Simulation summary

gaseous Zn(N(CH3)2)Cl was studied in ωB97X-D3(BJ), where its dipole moment equals 2.18 D.
a freestanding (001)-oriented tetragonal ZrO₂ (P42/nmc) thin film with a thickness of 6 cation layers (indexed in a 3.6 × 3.6 × 5.2 Å basis, double-sided HF adsorption, 1 per side per 26 Å² cell) was studied in LDA on r2SCAN+rVV10 geometries (remark: not checked against measurements; the film left that phase as it relaxed, and what it became depends on the search; sensitive to the arrangement of H), where its magnitude of the difference between its faces' vacuum levels equals 0.00 eV.
Within r2SCAN+rVV10, a free-standing brookite TiO₂(111) slab with 5 cation layers (clean slab, indexed to a 9.2 × 5.4 × 5.1 Å bulk cell) (remark: not checked against measurements; the k-mesh can miss a band edge) is found to have an electron affinity (from the bulk band edge, mean of both faces) of 4.89 eV.
the dissociation step c-CH(SiCl₂)CHCHCHCH(ad) → c-C5H5(ad) + SiCl₂(ad) on the Si-terminated (011) facet of IrSi (axis convention b < a < c) was studied in optB88-vdW//rev-vdW-DF2 (remark: the same calculation in rev-vdW-DF2 missed its lab check), where its activation barrier from the adsorbed reactant equals 1.17 eV.
Within r2SCAN+rVV10, centrosymmetric orthorhombic (Pbcn) Hf₀.₅Zr₀.₅O₂ with Lu dopants on 12.5% and Ta dopants on 12.5% of the metal sites (fully relaxed Hf₁₂Zr₁₂Lu₄Ta₄O₆₄ supercell, one special quasi-random structure) is found to have an effective coordination number of Ta of 5.7, a mean bond length of Ta of 1.982 Å, an effective coordination number of O of 2.8 and a mean bond length of O of 2.078 Å.
Within r2SCAN on r2SCAN+rVV10 geometries, an O atom (in OH; bonded to H, and to 3 Mo of the surface) of the adsorbed product of the step H2O → OH* + H* (H2O dissociates at a bond to H) on Mo(110), with half a layer of O in threefold hollows (2×1) (coverage 0.89 per nm²) (remark: the product may have lower forms) is found to have a Bader charge of O (ground state) of -1.26 e, a Bader charge of O (with the core hole, counting its charge) of -0.85 e and an adsorbate's gain of Bader electrons with the core hole (which overstates the charge transfer) of 0.46.
Within r2SCAN+SOC, Heusler SnNi₂Li (remark: not checked against measurements; the lattice has imaginary phonons at 295 K in one or more functionals) is found to have a product ρλ of resistivity and mean free path (constant mean free path) of 7.37 ×10⁻¹⁶ Ω m².
Within PBEsol + Boltzmann transport with a constant mean free path, chalcopyrite CuTlSe₂ (r2SCAN-relaxed structure) (remark: the same calculation in r2SCAN missed its lab check; its Fermi surface is small, so slight doping could change this greatly; it has a gap, or nearly one, in some functional, so may be no metal) is found to have an ordinary weak-field Hall coefficient at 295 K (negative if electron-like) (field along a) of -169 ×10⁻¹⁰ m³/C, an ordinary weak-field Hall coefficient at 295 K (negative if electron-like) (field along c) of -341 ×10⁻¹⁰ m³/C and an ordinary weak-field Hall coefficient at 295 K (negative if electron-like) (averaged over directions) of -226 ×10⁻¹⁰ m³/C.
The As_O defect in normal spinel magnesium aluminate was studied in r2SCAN with HSE06 band edges (remark: the host's gap may be too narrow; this method missed its lab check), where its transition level above valence band (+2/+1) equals 2.74 eV, its transition level below conduction band (+2/+1) equals 4.45 eV, its transition level above valence band (+1/0) equals 3.72 eV, its transition level below conduction band (+1/0) equals 3.46 eV, its transition level above valence band (0/-1) equals 4.38 eV and its transition level below conduction band (0/-1) equals 2.80 eV.
A vacancy on N's site in gallium nitride (GaN) (q = +3) was studied in PBEsol (remark: a lower structure may have been missed; this charge state may not be the stable one), where its distance from the vacant site to Ga (the 3 nearest Ga) equals 2.31 Å and its distance from the vacant site to Ga (the 4th nearest Ga) equals 2.40 Å.
Within HSE06 on r2SCAN geometries, an O atom (bonded to 2 In, 1 Ga and 1 Zn; 2.54 Å from the defect) at an O vacancy holding one H (charge -1; as H on metal; the missing O was bonded to 1 In, 1 Ga and 2 Zn; nearest metals Zn at 1.6 Å, In at 2.0 Å, In at 2.2 Å, Zn at 2.3 Å and Ga at 3.0 Å) in amorphous InGaZnO_x (In/Ga/Zn molar ratio 4/2/3) (remark: such values missed their lab check; a learned potential made the glass; it may ionize in a larger cell; metals trap two of the electrons, and in HSE06 such forms are almost never as stable as charge +1) is found to have a quadrupole coupling C_Q of ¹⁷O of 2.62 MHz.
Within B2GP-PLYP-D3(BJ)//ωB97X-D3(BJ), dissociative ionization of gaseous InH(NH₂)₂ into In(NH₂)₂ + H⁺ + 2 e⁻ by electron impact (remark: not checked against measurements) is found to have a thermochemical threshold energy at 0 K of 16.51 eV.